Zn₂SrAs₂ (Pnma, No. 62) / the study of doping limits (r2SCAN+rVV10, against HSE06's band edges) / E_F − E_V at the p-type doping limit: -0.85 eV / depth of the n-type pinning level below the bottom of the conduction band: 0.32 eV
SrLi₂I₄ (Cmmm, No. 65) / the study of doping limits (r2SCAN+rVV10, against HSE06's band edges) / E_F − E_V at the p-type doping limit: 0.98 eV
Tl2SiSe3 (P-1) / the study of doping limits (r2SCAN+rVV10, against HSE06's band edges) / E_F − E_V at the p-type doping limit: -0.26 eV
ordered CdTe₀.₂₅S₀.₇₅ (I4̄2m, No. 121) / the study of doping limits (r2SCAN+rVV10, against HSE06's band edges) / E_F − E_V at the p-type doping limit: 0.04 eV / depth of the n-type pinning level below the bottom of the conduction band: -0.72 eV / lesser of the p-type doping limit above E_V and the n-type doping limit below E_C: -0.72 eV
Cd4ZnS5 (R3m) / the study of doping limits (r2SCAN, against HSE06's band edges) / E_F − E_V at the p-type doping limit: 0.00 eV / depth of the n-type pinning level below the bottom of the conduction band: -0.54 eV
Sn₂Hg₃Ag₄Se₉ (P1, No. 1) / the study of doping limits (r2SCAN+rVV10, against HSE06's band edges) / E_F − E_V at the p-type doping limit: 0.40 eV / depth of the n-type pinning level below the bottom of the conduction band: -0.13 eV
MgCN2 (R-3m) / the study of doping limits (r2SCAN+rVV10, against HSE06's band edges) / E_F − E_V at the p-type doping limit: 0.99 eV / depth of the n-type pinning level below the bottom of the conduction band: 0.74 eV / max(n-type doping limit below CBM, p-type doping limit above VBM): 0.99 eV
In₂SeS₂ (P6₁, No. 169) / the study of doping limits (r2SCAN, against HSE06's band edges) / E_F − E_V at the p-type doping limit: 0.81 eV / depth of the n-type pinning level below the bottom of the conduction band: -0.22 eV / lesser of the p-type doping limit above E_V and the n-type doping limit below E_C: -0.22 eV
Sr₃BO₃As (P6₃/mmc, No. 194) / the study of doping limits (r2SCAN, against HSE06's band edges) / E_F − E_V at the p-type doping limit: -0.11 eV
ordered GaTe₀.₅S₀.₅ (P6̄m2, No. 187) / the study of doping limits (r2SCAN+rVV10, against HSE06's band edges) / E_F − E_V at the p-type doping limit: -0.82 eV
Li2HgSiO4 (Pmn21) / the study of doping limits (r2SCAN, against HSE06's band edges) / E_F − E_V at the p-type doping limit: 0.64 eV / depth of the n-type pinning level below the bottom of the conduction band: 0.58 eV
Ga₅As₃Te₃ (Pc, No. 7) / the study of doping limits (r2SCAN+rVV10, against HSE06's band edges) / E_F − E_V at the p-type doping limit: -0.38 eV / depth of the n-type pinning level below the bottom of the conduction band: 0.09 eV
SnGa₄Sb₂Te (I4̄, No. 82) / the study of doping limits (r2SCAN+rVV10, against HSE06's band edges) / E_F − E_V at the p-type doping limit: 0.09 eV / depth of the n-type pinning level below the bottom of the conduction band: 0.49 eV / lesser of the p-type doping limit above E_V and the n-type doping limit below E_C: 0.09 eV
AlZn₂O₂N (Pca2₁, No. 29) / the study of doping limits (r2SCAN, against HSE06's band edges) / E_F − E_V at the p-type doping limit: 2.00 eV / depth of the n-type pinning level below the bottom of the conduction band: 0.29 eV
In₅CuTe₈ (P4̄2m, No. 111) / the study of doping limits (r2SCAN+rVV10, against HSE06's band edges) / E_F − E_V at the p-type doping limit: 0.46 eV / depth of the n-type pinning level below the bottom of the conduction band: 0.199 eV
GaZnAgTe₃ (I4̄2d, No. 122) / the study of doping limits (r2SCAN, against HSE06's band edges) / E_F − E_V at the p-type doping limit: 0.10 eV / depth of the n-type pinning level below the bottom of the conduction band: 0.52 eV / max(n-type doping limit below CBM, p-type doping limit above VBM): 0.52 eV
kesterite ZnCu₂SiTe₄ / the study of doping limits (r2SCAN+rVV10, against HSE06's band edges) / E_F − E_V at the p-type doping limit: -0.11 eV / depth of the n-type pinning level below the bottom of the conduction band: 0.85 eV / lesser of the p-type doping limit above E_V and the n-type doping limit below E_C: -0.11 eV
ordered Mg₀.₅Zn₀.₅S (I4̄2d, No. 122) / the study of doping limits (r2SCAN+rVV10, against HSE06's band edges) / E_F − E_V at the p-type doping limit: 0.10 eV / depth of the n-type pinning level below the bottom of the conduction band: 0.26 eV / max(n-type doping limit below CBM, p-type doping limit above VBM): 0.26 eV
tetragonal inverse spinel zinc germanate / the study of doping limits (r2SCAN, against HSE06's band edges) / E_F − E_V at the p-type doping limit: 1.48 eV / depth of the n-type pinning level below the bottom of the conduction band: -0.26 eV
Ga₂Sr₃N₄ (C2/c, No. 15) / the study of doping limits (r2SCAN, against HSE06's band edges) / E_F − E_V at the p-type doping limit: 0.58 eV / depth of the n-type pinning level below the bottom of the conduction band: 0.56 eV / lesser of the p-type doping limit above E_V and the n-type doping limit below E_C: 0.56 eV
Lu₆Ba₄O₁₃ (Iba2, No. 45) / the study of doping limits (r2SCAN, against HSE06's band edges) / E_F − E_V at the p-type doping limit: 0.39 eV
cubic magnesium germanide / the study of doping limits (r2SCAN, against HSE06's band edges) / E_F − E_V at the p-type doping limit: -0.57 eV / depth of the n-type pinning level below the bottom of the conduction band: -0.572 eV
InCaIO₆ (P3̄1c, No. 163) / the study of doping limits (r2SCAN, against HSE06's band edges) / E_F − E_V at the p-type doping limit: 1.24 eV
SnBa₃O₅ (Amm2, No. 38) / the study of doping limits (r2SCAN, against HSE06's band edges) / E_F − E_V at the p-type doping limit: 0.63 eV
AlLa₃O₆ (Cmc2₁, No. 36) / the study of doping limits (r2SCAN, against HSE06's band edges) / E_F − E_V at the p-type doping limit: 1.12 eV
BeMgSe₂ (I4̄2d, No. 122) / the study of doping limits (r2SCAN+rVV10, against HSE06's band edges) / E_F − E_V at the p-type doping limit: -0.12 eV / depth of the n-type pinning level below the bottom of the conduction band: 0.39 eV
SnIn₂S (I4̄2d, No. 122) / the study of doping limits (r2SCAN, against HSE06's band edges) / E_F − E_V at the p-type doping limit: 0.09 eV
HgGaSbTe (Pmn21) / the study of doping limits (r2SCAN+rVV10, against HSE06's band edges) / E_F − E_V at the p-type doping limit: 0.00 eV
CuYTe₂ (C2/m, No. 12) / the study of doping limits (r2SCAN+rVV10, against HSE06's band edges) / E_F − E_V at the p-type doping limit: -0.38 eV / depth of the n-type pinning level below the bottom of the conduction band: 0.68 eV
BaCu2GeTe4 (Ama2) / the study of doping limits (r2SCAN+rVV10, against HSE06's band edges) / E_F − E_V at the p-type doping limit: 0.26 eV / depth of the n-type pinning level below the bottom of the conduction band: -0.19 eV
Ga₃SiCN₃ (Pmn2₁, No. 31) / the study of doping limits (r2SCAN, against HSE06's band edges) / E_F − E_V at the p-type doping limit: 1.91 eV / depth of the n-type pinning level below the bottom of the conduction band: 0.95 eV / max(n-type doping limit below CBM, p-type doping limit above VBM): 1.91 eV
ordered Sn₀.₅Ge₀.₅S (Pmc2₁, No. 26) / the study of doping limits (r2SCAN+rVV10, against HSE06's band edges) / E_F − E_V at the p-type doping limit: -0.22 eV / depth of the n-type pinning level below the bottom of the conduction band: 0.44 eV